r²SCAN run on BaCdLi₄ [Cmcm] finished: frequency of the softest optical mode at the Brillouin-zone center = 34 cm⁻¹, highest zone-centre vibrational wavenumber excluding the longitudinal-optical (LO) shift = 326 cm⁻¹, vibrational frequency of barium moving in phase with its own copies = 58 cm⁻¹
r²SCAN run on Ag₆MgSn [P6̄m2] finished: energy width of the hyperbolic regime = 0.00 eV, C* (CIE L*C*h) = 12, CIELAB L* = 92, a* (+ red, − green) = -6, CIELAB yellow-blue coordinate b* = 10, smallest principal value of ħω_p = 6.62 eV